{"formula": "Ba2ZnHg3Al2Ge2", "sg": "C2", "xc": "r2SCAN", "mean bond length at the Zn site for 4-fold coordination [angstrom]": 2.647, "mean bond length at the Hg site for 4-fold coordination [angstrom]": 2.796}
{"formula": "Mg₃Zn₂SSe₄", "sg": "C2, #5", "xc": "PBEsol", "mean bond length at the Zn site for 4-fold coordination [angstrom]": 2.425, "mean bond length at the Mg site for 4-fold coordination [angstrom]": 2.543}
{"formula": "La-Pd-Zn-Sn compound La₄Pd₄ZnSn₃", "sg": "Pm, #6", "xc": "r2SCAN", "mean bond length at the Zn site for 4-fold coordination [angstrom]": 2.767, "mean bond length at the Sn site for 4-fold coordination [angstrom]": 2.800}
{"formula": "MgZnNa4Si2Se8", "sg": "Amm2", "xc": "PBEsol", "mean bond length at the Zn site for 4-fold coordination [angstrom]": 2.503}